Simulation summary

compound, system, functional, remark, energy of the most strongly bound state found (relative to the separated reactants) [eV], reaction energy (from the most strongly bound state found to the separated products) [eV]
ZnF2(110) facet, "ligand transfer F* + AlCl2(CH3) → Cl* + AlFCl(CH3), which hands Cl to a top Zn atom (originally bonded to 5 F), 1.65 nm² supercell", RPBE//r2SCAN+rVV10, not checked against measurements, -1.50, 1.19